When the (Oᵢ + Hᵢ) complex in monoclinic hafnia (space group P2₁/c) (charge 0, spin 1/2, about C1 symmetry, nucleus: H with 1 O at 0.97 Å and 1 Hf at 2.52 Å, part of the defect, 2.28 Å from the atom with the most spin) is calculated with r²SCAN on HSE06 geometries (remark: this charge is never the stable one), the isotropic ¹H hyperfine coupling a is -19.2 MHz, the axial ¹H hyperfine coupling b (A∥ = a + 2b) is 14.0 MHz and the net spin on the atom (in its Voronoi cell) is 0.003 electrons.
When the (Oᵢ + Hᵢ) complex in 4H-silicon carbide (space group P6₃mc) (4H polytype, charge 0, spin 1/2, about C1 symmetry, nucleus: H with 1 C at 1.09 Å, part of the defect, 2.24 Å from the atom with the most spin) is calculated with PBEsol on HSE06 geometries (remark: this charge is never the stable one), the isotropic ¹H hyperfine coupling a is -0.94 MHz, the axial ¹H hyperfine coupling b (A∥ = a + 2b) is 1.25 MHz and the net spin on the atom (in its Voronoi cell) is 0.010 electrons.
When the (Hᵢ + N_O) complex in alpha-aluminum oxide (charge +1, spin 1/2, about C1 symmetry, nucleus: H with 1 N at 1.03 Å, part of the defect, 1.03 Å from the atom with the most spin) is calculated with PBEsol on HSE06 geometries, the isotropic ¹H hyperfine coupling a is -29.3 MHz, the axial ¹H hyperfine coupling b (A∥ = a + 2b) is 19.0 MHz and the net spin on the atom (in its Voronoi cell) is 0.025 electrons.
When the (Hᵢ + P_Si) complex in sinoite (disilicon dinitride oxide) (charge +1, spin 1/2, about C1 symmetry, nucleus: H with 2 O at 2.40 to 2.44 Å and 2 N at 2.52 to 2.54 Å, part of the defect and with the most spin) is calculated with HSE06 (remark: this charge is never the stable one), the isotropic ¹H hyperfine coupling a is 1421 MHz, the axial ¹H hyperfine coupling b (A∥ = a + 2b) is 0.78 MHz, the net spin on the atom (in its Voronoi cell) is 0.858 electrons and the net s spin on the atom (in its PAW sphere) is 0.380 electrons.